underdense amorphous InGaZnO₄ of density 5.24 g/cm³, O atom (neighbours Ga at 1.83 Å (which has 4 O), Zn at 1.90 Å (3 O), In at 2.08 Å (6 O); 2.93 Å from the defect) at an O vacancy (charge 0; the missing O was bonded to 2 Ga and 2 Zn; nearest metals Ga at 1.5 Å, Ga at 1.6 Å, Zn at 2.5 Å, Zn at 3.3 Å and Zn at 3.6 Å), spectral broadening 1 eV, measured ZnO peak used as the energy calibration standard; r2SCAN with a full core hole (remark: such values missed their lab check; a learned potential made the glass); oxygen K-edge photoabsorption onset (defined by σ reaching 0.25 Mb): 531.71 eV; center of gravity of the O K-edge absorption from 528 to 548 eV: 538.64 eV; energy of the 1st of 2 peaks in the oxygen K-edge X-ray absorption spectrum: 534.3 eV; photon energy of O K-edge absorption peak 2 of 2: 538.0 eV